| Compound | Space group | Case | Method | Result | measured |
|---|---|---|---|---|---|
| RbNa2Sc3Te6 | Cm | - | HSE06 | formation energy -1.38 eV per atom | - |
| CdNbPd2 | P4/mmm | - | PBEsol | lowest optical phonon at the zone centre (negative if imaginary) 100.8 cm⁻¹ | - |
| tetragonal CuTl₂PSe₂ | #119 | - | r2SCAN | density 6.938 g/cm³; mean distance to the nearest neighbour 2.519 Å; lattice constant a 4.234 Å; lattice constant c 17.66 Å; mean distance from the Tl site to its 4 nearest neighbours 2.661 Å | - |
| B1 calcium oxide | - | +1.6% uniaxial strain parallel to [110] | PBEsol | static dielectric constant 15.9 | unstrained CaO (Fm-3m): static permittivity 11.8 (283 K, at 2 MHz) |